First-principles data

- rhombohedral Ba2CuO2Cl (space group R-3m, rhombohedral), uniaxial strain ∥ [0001]: +1%: PBEsol mean ε_trans -0.286 %
- wurtzite ZnTe (space group P63mc, hexagonal), uniaxial strain ∥ [0001]: +1.6%: PBEsol mean ε_trans -0.345 %
- breithauptite (NiSb) (space group P63/mmc), +1.5% uniaxial strain along [0001]: PBEsol mean ε_trans -0.444 %
- tetragonal MgZn2O3 (space group I4/mmm, tetragonal), uniaxial strain ∥ [001]: -0.75%: PBEsol (remark: doubtful) mean ε_trans 0.263 %
- rhombohedral ordered In0.5Ga0.5N (space group R3m, rhombohedral), uniaxial strain ∥ [0001]: +0.5%: PBEsol mean ε_trans -0.119 %
- Ge2SiC (space group P-4m2), -3% uniaxial strain along [001]: r2SCAN mean ε_trans 0.850 %
- trigonal BaAlGeH (space group P3m1, trigonal), uniaxial strain ∥ [0001]: +1.6%: PBEsol mean ε_trans -0.235 %
- hcp Sc (space group P63/mmc), -4.5% uniaxial strain along [0001]: PBEsol mean ε_trans 0.948 %
- wurtzite ZnS (space group P63mc), +1% uniaxial strain along [0001]: PBEsol mean ε_trans -0.238 %
- 2H-SiC (space group P63mc), +2.4% uniaxial strain along [0001]: PBEsol mean ε_trans -0.193 %
- rutile SnO2 (space group P42/mnm, tetragonal), uniaxial strain ∥ [001]: +1%: PBEsol mean ε_trans -0.364 %
- KZnAs (space group P63/mmc), +0.5% uniaxial strain along [0001]: PBEsol mean ε_trans -0.031 %